Simulation summary

optB88-vdW//rev-vdW-DF2 gives the reaction Ta(N(CH3)2)2N* → Ta(N(CH3)2)N* + N(CH3)2* on N-terminated ε-TaN(10-11) (remark: the same calculation in rev-vdW-DF2 missed its lab check) an intrinsic activation energy of the surface step, from the adsorbed reactant of 0.99 eV.

r2SCAN+rVV10 gives the reaction Cl* + SiH3Me → H* + SiH2MeCl (SiH3Me = methylsilane) on Si(100)-(2×1), with one Cl on each dimer atom (1.18 nm² cell) a bond distance of the new H-Si bond in the final state of 1.49 Å.

DD-r2SCAN gives Mn on Hf's site in monoclinic HfO2 in P21/c (net spin 4 μB at charge -1 and 5 μB at charge -2) (remark: the host also self-traps holes; such values missed their lab check) a vertical emission energy for radiative capture of a hole by the defect in charge state -2 of 1.72 eV and a vertical absorption energy for exciting a valence band electron to the defect at charge -1 of 4.79 eV.

ωB97M-V//ωB97X-D3(BJ) gives the gas-phase dissociative electron attachment e⁻ + AlH2(NMe2) → AlH2⁻ + NMe2 (remark: not checked against measurements) a 0 K thermochemical threshold energy of 3.01 eV.

r2SCAN+rVV10//rev-vdW-DF2 predicts that the reaction MoOCl4* → MoOCl3* + Cl* on Mo(110) precovered with 6.2 O per nm² (1.12 nm² cell) (remark: the same calculation in rev-vdW-DF2 missed its lab check on clean surfaces' barriers; no saddle, as the path falls straight to the products) has a highest energy on the proposed pathway, relative to the vapour-phase reactant of -5.50 eV.

rev-vdW-DF2 gives Mo(NH3)Cl3 adsorbed on Mo/N-terminated β-Mo2N(001) (remark: this method missed its lab check; some starts fell apart, so it may be short-lived) a ΔE_form (ref. Mo(s), HCl(g), NH3(g), H2(g)) of -5.62 eV.

r2SCAN-D4/SMD//B3LYP-D4 gives the aqueous cleavage of the Si-Cl bond of Si(OSiH3)2(OH)-Cl (a cluster model of SiO2 with leftover Cl) by F⁻ (explicit solvation by 3 further H2O, 1 mol dm⁻³ etchant, by an associative mechanism) (remark: this method missed its lab check) a G(reactant complex) − G(separated reactants) at 25 °C of 12.4 kJ mol⁻¹, a G(TS1) − G(separated reactants) for Si–F formation at 25 °C of 21.9 kJ mol⁻¹, a G_rel of the intermediate (adduct, 25 °C, separated reactants as reference) of -10.9 kJ mol⁻¹, a ΔG of TS2 vs. separated reactants (Si–Cl cleavage, 25 °C) of -7.3 kJ mol⁻¹ and a ΔG of the product complex vs. separated reactants (25 °C) of -56.1 kJ mol⁻¹.

r2SCAN on r2SCAN+rVV10 geometries predicts that the adsorbed product of the step Hf(NMe2)4 → Hf(NMe2)3* + NMe2* on bare Ge(100), with buckled dimers (p(2×2)) (coverage 0.78 per nm²) (remark: the product may have lower forms) has a ΔE_vac (adsorbate-covered minus adsorbate-free surface) of -1.29 eV.

transition-state theory on RPBE//r2SCAN+rVV10 predicts that the reaction Cl* + SiMe3* → SiMe3Cl (ligand's removal by a reducing agent's fragment; following SiMe3Cl → SiMe3* + Cl*; the grafted Si is bonded to three W of the surface) on bare W(110) surface (1.13 nm² slab cell) (remark: not checked against measurements; a higher saddle may lie on the way; the products lie above the transition state) has a log10(k/s⁻¹) at 100 °C of -8.6, a log10(k/s⁻¹) at 200 °C of -3.7, a log10(k/s⁻¹) at 300 °C of -0.6 and a log10(k/s⁻¹) at 400 °C of 1.7.

r2SCAN+rVV10 predicts that gold adatom on a free-standing trigonal-prismatic (2H) MoTe2 monolayer (remark: a further charge may be stable) has a stable charge state at midgap Fermi level of 0.00 e.

HSE06 predicts that an O vacancy in a stack of amorphous Al2O3 sandwiched between W(110) electrodes, with an excess of 6.2 O per nm² (N = 8.8×10¹³ cm⁻², 1.4 Å from the electrode's outermost plane at interface 2, site with 1 Al and 3 W bonds) (remark: one site in one model; unstable Bader basins) has a number of electrons donated to the metal gate by the defect, Bader partitioning of 1.13.

PBE0-D3(BJ)//ωB97X-D3(BJ) predicts that the gas-phase ion-pair formation e⁻ + La(SMe)3 → La(SMe)2⁺ + SMe⁻ + e⁻ (remark: not checked against measurements) has a 0 K thermochemical threshold energy of 7.32 eV.

HSE06 on r2SCAN geometries gives a Ga atom (neighbours O at 1.81, 1.84, 1.85 and 1.88 Å; nearest metal Ga at 3.04 Å; 4.34 Å from the defect) at an O vacancy (charge +1; the missing O was bonded to 2 Ga and 1 Zn; nearest metals Ga at 1.7 Å, Ga at 1.8 Å, Zn at 3.3 Å, Ga at 3.9 Å and In at 3.9 Å) in a-InGaZnO4 at a low density of 5.24 g/cm³ (remark: a learned potential made the glass; this form is never the stable one in HSE06) a local s spin magnetization inside the PAW sphere of 0.005 electrons, a p-projected spin density integrated over the atomic PAW sphere of 0.004 electrons and a d-orbital spin population in the atom's PAW sphere of 0.001 electrons.

RPBE ΔSCF on r2SCAN+rVV10 geometries gives a C atom (bonded to 3 H and Zn, and to Ni of the surface) of intact adsorbed ZnMe2 on bare NiSi (010) substrate (Pnma axes, b < a, c) (adsorbed at a surface density of 0.89 × 10¹⁴ per cm²) (remark: its lab check passed, but had no case like this; the thin slab distorts; the surface is metastable, as it has a lower form; at best metastable, as a reacted form is lower) a C 1s BE (vs. EF, one-point calibration to experiment) of 283.25 eV.

PBEsol ΔSCF on r2SCAN geometries gives an O interstitial adjacent to an O interstitial in ordered Hf0.5Zr0.5O2 in Pc (polar orthorhombic phase, Hf and Zr in alternate (001) planes, charge +2, on the O site with 2 Hf at 2.04 to 2.13 Å and 1 Zr at 2.17 Å and the O site with 2 Zr at 2.04 to 2.16 Å and 1 Hf at 2.13 Å, atom: O with 1 O at 1.47 Å, 1 Hf at 2.04 Å and 1 Zr at 2.19 Å, part of the defect) (remark: such values missed their lab check) an O 1s core-level shift with respect to the site-averaged pristine bulk value of 2.57 eV.

LAK on r2SCAN geometries gives an O atom (bonded to 1 In and 2 Ga; 3.28 Å from the defect) at an O vacancy holding two H (charge +2; as one H on metal and a hydroxyl; the missing O was bonded to 3 In and 1 Ga; nearest metals In at 2.1 Å, Ga at 2.1 Å, In at 2.4 Å, In at 2.6 Å and In at 3.3 Å) in amorphous InGaO_x (In/Ga = 2/1) (remark: such values missed their lab check; a learned potential made the glass) a ¹⁷O quadrupole coupling constant (C_Q) of 5.70 MHz.

PBEsol + Boltzmann transport with a constant mean free path gives YCo2Si2 in I4/mmm (r2SCAN-relaxed structure) (remark: the same calculation in r2SCAN missed its lab check) an apparent carrier concentration from the magnitude of the mean Hall coefficient at 295 K of 5.83 ×10²² cm⁻³ and a Hall mobility μH at 295 K per nanometer of mean free path of 0.776 cm²/(V s).

scalar-relativistic r2SCAN gives an isolated system of one neutral scandium atom and one neutral hafnium atom (energies in the center-of-mass system, collision at zero impact parameter, lowest state found) (remark: not checked against measurements; lacks spin-orbit coupling, which matters here) a closest-approach distance at 1 eV of 1.843 Å, a closest-approach distance at 3 eV of 1.737 Å, a closest-approach distance at 10 eV of 1.549 Å, a closest-approach distance at 30 eV of 1.330 Å and a closest-approach distance at 100 eV of 1.063 Å.

transition-state theory on ωB97M-V//PBE0-D3(BJ) predicts that the gas-phase reaction AlH2(iPr) → AlH3 + propene (remark: not checked against measurements) has a log10 of the first-order rate coefficient at the high-pressure limit, in s⁻¹, at 200 °C of -0.3, a log10 of the first-order rate coefficient at the high-pressure limit, in s⁻¹, at 300 °C of 2.0 and a log10 of the first-order rate coefficient at the high-pressure limit, in s⁻¹, at 400 °C of 3.6.

PBE0-D3(BJ)//ωB97X-D3(BJ) gives gaseous AlH(nBu) (name: butylhydridoaluminium) an adiabatic ionization energy of 5.99 eV.

BEEF-vdW on rev-vdW-DF2 geometries predicts that an ordered monolayer of the carboxylic acid C7H6O2 (R-COOH → RCOO* + ½ H2, R = phenyl) on pristine Co(0001) (remark: this kind of calculation missed its lab check) has a SAM packing density with the lowest energy per adsorbate (3.17 vs 3.81 vs 4.76) of 4.76 molecules/nm².

HSE06-D3(BJ)//r2SCAN+rVV10 predicts that the reaction O-H* + SiHCl3 → O-SiCl3* + H2 (first ligand exchange) on (101)-oriented alpha-cristobalite SiO2 with a silanol number of 4.9 OH/nm2 (all single silanols) (periodic cell with a 1.63 nm² cross section) (remark: not checked against measurements) has a reactant adsorption energy (negative if bound) of -0.54 eV, an E(separated products) − E(separated reactants) of -1.25 eV, a reaction energy ΔEr before product desorption, referenced to the separated reactants of -1.32 eV and an energy required to desorb the gaseous product of 0.07 eV.

optB88-vdW//rev-vdW-DF2 gives the (130) surface of ScSi in Cmcm (outer planes as cut: Si/Sc/Sc/Si at depths of 0.0/0.4/0.8/1.2 Å, axes: 4.0 × 9.9 × 3.7 Å) (remark: not checked against measurements) an E_vac − EF of 4.18 eV.

ωB97M-V without VV10//ωB97X-D3(BJ) predicts that gaseous GeMe3Cl (name: chlorotrimethylgermane) (remark: not checked against measurements) has a mean static electronic polarisability of 12.4 Å^3.